Computed values

Cu(acac)2 adsorbed on Al/Cu-terminated θ-CuAl2(101) (acac: acetylacetonate) was studied in rev-vdW-DF2 (remark: some starts fell apart, so it may be short-lived), where its shortest bond from adsorbate Cu to surface Cu equals 2.46 Å, its shortest bond from adsorbate Cu to surface Al equals 2.46 Å, its shortest bond from adsorbate O to surface Al equals 1.86 Å, its longest C-C bond length within the adsorbate equals 1.49 Å, its longest C-O bond length within the adsorbate equals 1.32 Å and its Cu-O bond length within the adsorbate equals 2.14 Å.